Calculated properties

| crystal | symmetry | method | result |
|---|---|---|---|
| UPt2Si2 | C2/m, monoclinic | r2SCAN meta-GGA | (ρλ)_max (worst transport axis) 37.5 ×10⁻¹⁶ Ω m² |
| Nb12WAl3 | Pmmm, orthorhombic | r2SCAN meta-GGA | (ρλ)_max (worst transport axis) 18.5 ×10⁻¹⁶ Ω m² |
| Sr2AuZn4Si3 | P-4m2, tetragonal | r2SCAN meta-GGA | (ρλ)_max (worst transport axis) 51.0 ×10⁻¹⁶ Ω m² |
| Sr6Al2Bi | Immm, orthorhombic | r2SCAN meta-GGA | (ρλ)_max (worst transport axis) 102 ×10⁻¹⁶ Ω m²; degree of spin polarization of the current 33 % |
| Y5Pd2Ga4 | Pbam, orthorhombic | r2SCAN meta-GGA | (ρλ)_max (worst transport axis) 50.2 ×10⁻¹⁶ Ω m² |
| BaNi2Cu3 | Cmcm, orthorhombic | r2SCAN meta-GGA | (ρλ)_max (worst transport axis) 35.0 ×10⁻¹⁶ Ω m² |
| Sr2Pt3Al5 | Ibam | r2SCAN meta-GGA | (ρλ)_max (worst transport axis) 34.6 ×10⁻¹⁶ Ω m² |
| Mg2Rh | Pnma, orthorhombic | r2SCAN meta-GGA | (ρλ)_max (worst transport axis) 16.4 ×10⁻¹⁶ Ω m² |
| WRe3Be8 | P3m1, trigonal | r2SCAN meta-GGA | (ρλ)_max (worst transport axis) 14.8 ×10⁻¹⁶ Ω m² |
| LaNiSiH | P4/nmm, tetragonal | r2SCAN meta-GGA | (ρλ)_max (worst transport axis) 25.7 ×10⁻¹⁶ Ω m² |
| La5Bi3 | P6_3/mcm, hexagonal | r2SCAN+rVV10 | (ρλ)_max (worst transport axis) 53.2 ×10⁻¹⁶ Ω m²; degree of spin polarization of the current 41 % |
| ZrV3S6 | P6_322, hexagonal | r2SCAN meta-GGA | (ρλ)_max (worst transport axis) 168 ×10⁻¹⁶ Ω m²; degree of spin polarization of the current 100 % |